DFT results

r²SCAN predicts that O-deficient site (V_O) with added H close to the a-ZrO2/a-Al2O3 interface (d_int = 0.9 Å (in a-Al2O3, from interface #1)) (remark: one site in one model; the passivant doesn't stay bonded at the defect; a nearby site is lower; a lower state of another sort isn't counted; includes a wider rearrangement of the stack; its depth differs with its charge; the same calculation in HSE06 missed its lab check) has an ε(+3/+1) − E_VBM, a-ZrO2 of 2.11 eV.